Calculations on CrNi3 (Pmmn) with PBE (remark: not the ground state) yield a density of 8.641 g/cc, a mean nearest-neighbour (NN) spacing of 2.471 Å, a unit-cell parameter a of 4.085 Å, a b of 4.952 Å, a cell length c of 4.333 Å and an average nearest-neighbor distance around Cr (CN = 12) of 2.492 Å.

Calculations on Zn4TeSSe2 (P3m1) (1 + 1 superlattice) with r2SCAN yield a formation energy of -0.77 eV per atom.

Calculations on CoNi3Si8 (C2/m, No. 12) with LDA yield an average nearest-neighbor distance around Si (CN = 4) of 2.306 Å.

With revPBE+D3(BJ), we obtain for a sheet of SnSeTe (two layers, parallel, Te over Te) (remark: doubtful) a work function of 5.21 eV.

With LDA, we obtain for a 2D sheet of C (carbon) (two layers, parallel, C over a hollow) (remark: doubtful) a work function of 4.52 eV.

With PBE+D3(BJ), we obtain for a 2D sheet of SnS2 (tin disulfide) (two layers, parallel, S over a deeper S) a unit-cell parameter a of 3.666 Å, a mean nearest-neighbour (NN) spacing of 2.584 Å, a thickness between the outermost atoms of 8.775 Å and an interlayer separation d (center to center) of 5.807 Å.

With HSE06@PBE, we obtain for a sheet of MoTe2 (two layers, turned 180°, Te over Mo) a valence band maximum below the vacuum level of 4.92 eV.

Calculations on ordered PbS0.5Te0.5 (Pm, No. 6) with MACE-MPA-0 (machine-learned potential) yield a formation energy of -0.44 eV per atom.

With PBE+D3, we obtain for α-calcium a density of states N(E) averaged over approximately EF ± 0.4 eV of 1.187 states/eV per atom.

With PET-OMat-S (machine-learned potential), we obtain for Al2Ga2P2AsSb (C2, No. 5) (1 + 1 superlattice) a transverse elastic wave velocity in the polycrystal of 3.152 km/s and an elastic-constant Debye temperature TD of 363.1 K.

Calculations on ordered NiSe0.5S0.5 (P-3m1, No. 164) (4 + 4 superlattice) with PBE yield a density of 6.558 g/cc, a mean nearest-neighbour (NN) spacing of 2.438 Å, a unit-cell parameter a of 3.569 Å, a cell length c of 20.97 Å, an average nearest-neighbor distance around S (CN = 6) of 2.416 Å and an average nearest-neighbor distance around Se (CN = 6) of 2.469 Å.

Calculations on a 2D sheet of InTe (indium monotelluride) with PBE+D3(BJ) yield a formation energy of -0.20 eV per atom.

With SevenNet-l3i5+D3(BJ) (machine-learned potential), we obtain for In2AlGaO6 (P-3m1) (2 + 2 superlattice) a Voigt–Reuss–Hill shear modulus of 77.33 GPa, an aggregate Young's modulus Y (VRH) of 202.7 GPa, an isotropic Poisson ratio (VRH) of 0.311, a speed of sound (longitudinal, polycrystalline) of 6.775 km/s, a transverse elastic wave velocity in the polycrystal of 3.550 km/s and an elastic-constant Debye temperature TD of 524.8 K.

With RPBE, we obtain for Pd (palladium) (remark: doubtful) a density of states N(E) averaged over approximately EF ± 0.4 eV of 1.627 states/eV per atom.

Calculations on In2MnAlO6 (P-6m2, No. 187) (1 + 1 superlattice) with RPBE (remark: doubtful: it includes the strain energy of another functional's geometry) yield a formation energy of -1.76 eV per atom.

Calculations on Ga3P2As (P-4m2) with PBEsol (remark: doubtful) yield an electron band mass of 0.15 m₀.